Ag3BiS4 (I-42m) / SevenNet-0 (machine-learned potential) (remark: doubtful: it relaxed to a cell whose proportions differ from the given one's by over 8%) / min. optical phonon freq. at Γ (imag. as negative) 25.87 cm^-1
ZrNbSn$_2$Sb$_2$ (#99) / PET-OMat-S (machine-learned potential) / min. optical phonon freq. at Γ (imag. as negative) 77.75 cm^-1